{"formula": "alpha-sodium aluminate", "sg": "R-3m", "case": "Ge-for-Al substitution, 1 in 16", "xc": "GGA-PBEsol", "lattice constant a [Å]": 2.891, "lattice constant c [Å]": 15.94, "average bond length at the dopant site (6 nearest neighbors) [Å]": 2.059, "relative change in mean atomic volume [%]": 1.512}
{"formula": "LaSi₂NbO₈", "sg": "I-4m2", "xc": "GGA-PBEsol", "lattice constant a [Å]": 6.884, "lattice constant c [Å]": 5.981, "crystallographic density D_x [g/cc]": 4.875, "mean distance to the closest neighbouring atom [Å]": 1.744, "minimum nearest-neighbour distance [Å]": 1.633}